Computed values

| formula | space group | theory | remark | E_f [eV per atom] |
|---|---|---|---|---|
| Fe3Co3Pt2Ni2 | P4mm | TM | doubtful: it includes the strain energy of another functional's geometry | -0.08 |
| CdZnSi₂O₆ | P3m1, No. 156 | RPA@r2SCAN | - | -1.83 |
| ZnBe₄SeTe₄ | Imm2, No. 44 | PET-OMat-S (machine-learned potential) | - | -0.44 |
| MgIn2S4 | R-3m | r2SCAN+D3(BJ) | - | -1.08 |
| Ta₄V₂Ge₅ | Ibam, No. 72 | PET-OMat-S (machine-learned potential) | - | -0.32 |
| Cd2ZnS2Se | Cmc21 | MACE-MPA-0 (machine-learned potential) | - | -0.69 |
| Ti₄Ag₃ | I4/mmm, No. 139 | DFT-r2SCAN | - | -0.06 |
| Mg2Nb2O7 | C2/m | MACE-MPA-0 (machine-learned potential) | - | -2.81 |